First-principles data

Formula, Case, Theory, Remark, "Negative of the energy of occupied level 7 relative to vacuum, counted from the highest, degenerate levels grouped [eV]", "Negative of the energy of occupied level 8 relative to vacuum, counted from the highest, degenerate levels grouped [eV]", "Negative of the energy of occupied level 9 relative to vacuum, counted from the highest, degenerate levels grouped [eV]", "Negative of the energy of occupied level 10 relative to vacuum, counted from the highest, degenerate levels grouped [eV]", "Negative of the energy of occupied level 11 relative to vacuum, counted from the highest, degenerate levels grouped [eV]", "Negative of the energy of occupied level 12 relative to vacuum, counted from the highest, degenerate levels grouped [eV]"
gaseous CoF2, name: cobalt difluoride, G0W0@ωB97X-D3(BJ)//ωB97X-D3(BJ), not checked against measurements, 14.8, 14.9, 16.2, 16.6, 17.5, 35.7
gaseous TaPhF4, name: tetrafluoro(phenyl)tantalum, G0W0@ωB97X-D3(BJ)//ωB97X-D3(BJ), not checked against measurements, 14.8, 15.0, 15.1, 15.1, 15.5, 15.6
gaseous hfac, name: the neutral radical of the hexafluoroacetylacetonato ligand, G0W0@ωB97X-D3(BJ)//ωB97X-D3(BJ), not checked against measurements, 15.6, 15.7, 15.8, 16.2, 16.6, 16.6
gaseous Ir(OMe)2, name: dimethoxoiridium, G0W0@ωB97X-D3(BJ)//ωB97X-D3(BJ), not checked against measurements; a ground state's spin is unsure, 11.8, 12.3, 12.6, 15.7, 16.0, 16.2